Simulation summary

| formula | symmetry | method | result |
|---|---|---|---|
| Hf2AlN | R3m | MACE-MPA-0 (machine-learned potential) | energy of formation -1.08 eV per atom |
| RhPtNiGa | F-43m | DFT (LDA) | lowest optical phonon at the zone centre (negative if imaginary) 138.2 cm⁻¹ |